compound & symmetry & case & theory & remark & result \\
\hline
W$_{6}$C$_{5}$ & C2/m, No. 12 & uniaxial [100] strain of +1% & PBE & - & computed band gap 0.0 eV \\
Nb3MoO8 & Cmmm & -3% biaxial strain in the (100) plane & SCAN & - & net spin moment 0.2 μB per atom \\
HfNbTi$_{2}$Si$_{4}$ & Pmmm, No. 47 & - & WC & doubtful: it includes the strain energy of another functional's geometry & ΔE$_{f}$ -0.5 eV/atom \\
PtTe$_{2}$ & - & two-dimensional structure & HSE06 & - & computed minimum vertical band gap 1.419 eV \\